At the r2SCAN+rVV10 level, trigonal O<sub>8</sub>Pa<sub>3</sub>Tl (space group No. 164) shows a calculated density of 9.47 g/cc, a decomposition energy ΔE<sub>d</sub> (compound minus competing phases) of 57 meV atom⁻¹ and an atomization energy per atom of 7.26 eV/atom.
At the r2SCAN+rVV10 level, cubic Cs<sub>2</sub>HgTe (space group No. 225) shows a calculated density of 5.68 g/cc, a decomposition energy ΔE<sub>d</sub> (compound minus competing phases) of 12 meV atom⁻¹ and an atomization energy per atom of 2.14 eV/atom.
At the DFT (r2SCAN) level, rhombohedral Ag<sub>6</sub>O<sub>8</sub>Te (space group No. 148) shows a calculated density of 7.20 g/cc, a decomposition energy ΔE<sub>d</sub> (compound minus competing phases) of 42 meV atom⁻¹ and an atomization energy per atom of 3.19 eV/atom.
At the DFT (r2SCAN) level, RaIrGa4 (space group Pmma) shows a calculated density of 8.68 g/cc, a decomposition energy ΔE<sub>d</sub> (compound minus competing phases) of 35 meV atom⁻¹, an atomization energy per atom of 3.78 eV/atom and an electronic density of states at the Fermi level N(E<sub>F</sub>) of 0.35 per eV per atom.
At the r2SCAN+rVV10 level, orthorhombic Mo<sub>2</sub>O<sub>8</sub>Si (space group No. 20) shows a calculated density of 3.28 g/cc, a decomposition energy ΔE<sub>d</sub> (compound minus competing phases) of 153 meV atom⁻¹ and an atomization energy per atom of 5.80 eV/atom.
According to r2SCAN+rVV10, CaHf3N4 (space group Pm-3m) has a calculated density of 11.02 g/cc, a decomposition energy ΔE<sub>d</sub> (compound minus competing phases) of 90 meV atom⁻¹, an atomization energy per atom of 7.09 eV/atom and an electronic density of states at the Fermi level N(E<sub>F</sub>) of 0.18 per eV per atom.
According to DFT (r2SCAN), orthorhombic Pd<sub>2</sub>RhTe<sub>3</sub> (space group No. 62) has a calculated density of 9.12 g/cc, a decomposition energy ΔE<sub>d</sub> (compound minus competing phases) of 68 meV atom⁻¹, an atomization energy per atom of 3.76 eV/atom and an electronic density of states at the Fermi level N(E<sub>F</sub>) of 0.63 per eV per atom.
In the lab, AlSb (F-43m) shows a density of 4.26 g/cm³ (cubic, 298 K) and a cohesive energy of 165 kcal/mol, or 3.58 eV per atom (zincblende). At the r2SCAN+rVV10 level, AlSb (space group F-43m) shows a calculated density of 4.23 g/cc, a decomposition energy ΔE<sub>d</sub> (compound minus competing phases) of -238 meV atom⁻¹ and an atomization energy per atom of 3.51 eV/atom.
At the DFT (r2SCAN) level, cubic As<sub>3</sub>SeY<sub>4</sub> (space group No. 221) shows a calculated density of 5.60 g/cc, an atomization energy per atom of 5.37 eV/atom and an electronic density of states at the Fermi level N(E<sub>F</sub>) of 0.207 per eV per atom.
At the r2SCAN+rVV10 level, Ga3AsS3 (space group Cmc21) shows a calculated density of 4.07 g/cc, a decomposition energy ΔE<sub>d</sub> (compound minus competing phases) of 20 meV atom⁻¹ and an atomization energy per atom of 3.74 eV/atom.
At the DFT (r2SCAN) level, monoclinic C<sub>4</sub>NbSc<sub>4</sub> (space group No. 12) shows a calculated density of 4.30 g/cc, a decomposition energy ΔE<sub>d</sub> (compound minus competing phases) of 49 meV atom⁻¹, an atomization energy per atom of 6.53 eV/atom and an electronic density of states at the Fermi level N(E<sub>F</sub>) of 0.24 per eV per atom.
According to r2SCAN+rVV10, orthorhombic K<sub>2</sub>MgS<sub>4</sub>Ti (space group No. 70) has a calculated density of 2.13 g/cc, a decomposition energy ΔE<sub>d</sub> (compound minus competing phases) of 71 meV atom⁻¹ and an atomization energy per atom of 4.16 eV/atom.
According to DFT (r2SCAN), monoclinic La<sub>4</sub>O<sub>9</sub>Y<sub>2</sub> (space group No. 14) has a calculated density of 6.09 g/cc, a decomposition energy ΔE<sub>d</sub> (compound minus competing phases) of 50 meV atom⁻¹ and an atomization energy per atom of 7.00 eV/atom.
At the r2SCAN+rVV10 level, trigonal Pt<sub>2</sub>Se<sub>3</sub>Tl (space group No. 164) shows a calculated density of 10.00 g/cc, a decomposition energy ΔE<sub>d</sub> (compound minus competing phases) of -63 meV atom⁻¹ and an atomization energy per atom of 4.28 eV/atom.
At the DFT (r2SCAN) level, tetragonal B<sub>2</sub>CS (space group No. 122) shows a calculated density of 3.09 g/cc, a decomposition energy ΔE<sub>d</sub> (compound minus competing phases) of 78 meV atom⁻¹ and an atomization energy per atom of 5.94 eV/atom.
At the DFT (r2SCAN) level, orthorhombic Ag<sub>2</sub>RaS<sub>4</sub>Sn (space group No. 40) shows a calculated density of 5.31 g/cc, a decomposition energy ΔE<sub>d</sub> (compound minus competing phases) of 15 meV atom⁻¹ and an atomization energy per atom of 3.66 eV/atom.
According to DFT (r2SCAN), orthorhombic chromic arsenate (space group No. 62) has a calculated density of 4.72 g/cc, a decomposition energy ΔE<sub>d</sub> (compound minus competing phases) of 19 meV atom⁻¹ and an atomization energy per atom of 4.73 eV/atom.
According to r2SCAN+U, hexagonal O<sub>13</sub>Sr<sub>5</sub>V<sub>3</sub> (space group No. 176) has a calculated density of 4.06 g/cc and a decomposition energy ΔE<sub>d</sub> (compound minus competing phases) of 20 meV atom⁻¹.
According to r2SCAN+rVV10, monoclinic AlRbTe<sub>2</sub> (space group No. 15) has a calculated density of 4.06 g/cc, a decomposition energy ΔE<sub>d</sub> (compound minus competing phases) of 23 meV atom⁻¹ and an atomization energy per atom of 3.34 eV/atom.
At the r2SCAN+rVV10 level, CaMg3In2 (space group C2/m) shows a calculated density of 3.81 g/cc, a decomposition energy ΔE<sub>d</sub> (compound minus competing phases) of 35 meV atom⁻¹, an atomization energy per atom of 2.42 eV/atom and an electronic density of states at the Fermi level N(E<sub>F</sub>) of 0.36 per eV per atom.
At the r2SCAN+rVV10 level, cubic AgHgRhSn (space group No. 216) shows a calculated density of 12.27 g/cc, a decomposition energy ΔE<sub>d</sub> (compound minus competing phases) of 254 meV atom⁻¹, an atomization energy per atom of 3.30 eV/atom and an electronic density of states at the Fermi level N(E<sub>F</sub>) of 0.42 per eV per atom.
At the DFT (r2SCAN) level, orthorhombic As<sub>4</sub>Cs<sub>2</sub>In<sub>2</sub>K<sub>2</sub>Mg (space group No. 49) shows a calculated density of 4.01 g/cc, a decomposition energy ΔE<sub>d</sub> (compound minus competing phases) of 19 meV atom⁻¹ and an atomization energy per atom of 2.57 eV/atom.
At the r2SCAN+U level, orthorhombic CuO<sub>3</sub>Y (space group No. 57) shows a calculated density of 5.51 g/cc and a decomposition energy ΔE<sub>d</sub> (compound minus competing phases) of 39 meV atom⁻¹.
At the DFT (r2SCAN) level, trigonal HgMnO<sub>6</sub>Te (space group No. 149) shows a calculated density of 7.18 g/cc, a decomposition energy ΔE<sub>d</sub> (compound minus competing phases) of -36 meV atom⁻¹ and an atomization energy per atom of 3.81 eV/atom.